Calculated properties

gas-phase reaction Si(CH3)2(N(CH3)2)2 + SiH3OH → Si(CH3)2(OSiH3)(N(CH3)2) + HN(CH3)2, second reactant: a molecular model of a lone silanol, in its smallest model; surface modeled: silica by ωB97M-V//ωB97X-D3(BJ) (remark: not checked against measurements) -> reaction enthalpy at 298 K -66.2 kJ/mol, Gibbs energy of reaction at 100 °C and 1 bar -69.9 kJ/mol, Gibbs energy of reaction at 200 °C and 1 bar -70.6 kJ/mol, Gibbs energy of reaction at 300 °C and 1 bar -71.1 kJ/mol, Gibbs energy of reaction at 400 °C and 1 bar -71.5 kJ/mol
gas-phase reaction SiH3OCH3 → SiH2OCH3 + H by RPBE//PBE0-D3(BJ) (remark: not checked against measurements) -> reaction enthalpy at 298 K 352.1 kJ/mol
gas-phase reaction Ti(vinyl)(OMe)3 → TiH(OMe)3 + C2H2 by PBE0-D3(BJ) (remark: not checked against measurements) -> reaction enthalpy at 298 K 196.6 kJ/mol, reaction entropy at 298 K and 1 bar 135 J/(mol K)
the gas-phase reaction CoCl2(tmeda) + SiH4 → CoHCl(tmeda) + SiH3Cl, tmeda: tetramethylethylenediamine by CCSD(T)//PBE0-D3(BJ) (remark: not checked against measurements) -> reaction enthalpy at 298 K 94.0 kJ/mol